DFT results

Formula, Symmetry, Case, Method, Remark, Result
Rb4HfTe4, I-42m, -, PBEsol, doubtful, directional harmonic mean hole mass ⟨1/mh*⟩⁻¹ 3.362 m0
9R-BaGeO3, R-3m, -, SCAN+rVV10, -, directional harmonic mean hole mass ⟨1/mh*⟩⁻¹ 1.816 m0
BaGeAs2, I-42d, -, GAM, doubtful: the gap is so narrow that the bands may be inverted, directional harmonic mean hole mass ⟨1/mh*⟩⁻¹ 0.243 m0
In3GaSe3S, Pm, "nanosheet, layer number N = 1", rVV10, -, directional harmonic mean hole mass ⟨1/mh*⟩⁻¹ 3.400 m0
Cs3RbPt2Bi4, Amm2, -, vdW-DF-C09, doubtful, directional harmonic mean hole mass ⟨1/mh*⟩⁻¹ 1.006 m0
Cs2RbK2LiBi2, R3m, -, PBEsol, doubtful, directional harmonic mean hole mass ⟨1/mh*⟩⁻¹ 1.212 m0
CaYAgS3, P21/m, -, r2SCAN, -, directional harmonic mean hole mass ⟨1/mh*⟩⁻¹ 0.579 m0
Zr2O2TeS, Imma, -, TASK, -, directional harmonic mean hole mass ⟨1/mh*⟩⁻¹ 0.529 m0
Sr4TaSbN2O6, Amm2, -, LDA, doubtful, directional harmonic mean hole mass ⟨1/mh*⟩⁻¹ 0.928 m0
Lu2VBiO8, I-4, -, MVS, doubtful, directional harmonic mean hole mass ⟨1/mh*⟩⁻¹ 2.778 m0
Zr3SnO8, Immm, -, r2SCAN, -, directional harmonic mean hole mass ⟨1/mh*⟩⁻¹ 1.856 m0; mixing energy relative to SnO2 and ZrO2 in the P42/mnm structure 18.97 meV/atom
Y2CI2, R-3m, "nanosheet, layer number N = 1", r²SCAN+D3(BJ), -, directional harmonic mean hole mass ⟨1/mh*⟩⁻¹ 0.379 m0
CdCl2, R-3m, "nanosheet, thickness of 2 layers", PBEsol+D3(BJ), doubtful, directional harmonic mean hole mass ⟨1/mh*⟩⁻¹ 1.091 m0
Ba4Zn4P2BiSbO2, P1, -, LDA, doubtful: the gap is so narrow that the bands may be inverted, directional harmonic mean hole mass ⟨1/mh*⟩⁻¹ 0.193 m0
FrLi2P, Pmmn, -, r2SCAN, doubtful, directional harmonic mean hole mass ⟨1/mh*⟩⁻¹ 0.550 m0
Mg2CdS2Se, Cmc21, -, PBEsol, -, directional harmonic mean hole mass ⟨1/mh*⟩⁻¹ 0.654 m0; median energy of optical transitions 6.004 eV